Simulation summary

La2Ti2O5S2 (I4/mmm), gap: HSE06, wavelength: 589, thickness: 500 by r²SCAN with independent particles and HSE06's gap, at long wavelengths → long-wave refractive index by independent particles 2.39, long-wave birefringence by independent particles 0.003
Ga4SiTe4(310) surface (I-4) by r²SCAN (remark: perhaps lowered by a distortion) → surface energy 0.5 J/m2
LiY2O3 (Immm) by r²SCAN → shear modulus 100 GPa, Young's modulus 248 GPa
Sc3AlTa4O16 (P-1) by r²SCANh → volume 11 Å³/atom
CuPt-ordered InAlP2 (R3m) by r²SCAN → bulk modulus 78 GPa
Cr3Tc2C4 (P63/mmc) by r²SCAN → shear modulus 240 GPa, Young's modulus 588 GPa
sternbergite (AgFe2S3) (Cmce) by r²SCAN → formation energy -0.5 eV/atom
TmTa3B8 (P6/mmm) by r²SCAN with the coupling to phonons → Sommerfeld coefficient γ in r2SCAN 8.26 mJ/(mol K²)